Computed values

| formula | symmetry | case | theory | lowest zone-centre optic mode frequency (negative when imaginary) [cm⁻¹] |
|---|---|---|---|---|
| NaHF2 | R-3m | -2.4% uniaxial strain along [0001] | MACE-MPA-0 (machine-learned potential) | 151.5 |
| titanium(IV) oxide | P3₂21 | - | DFT-PBEsol | 16.33 |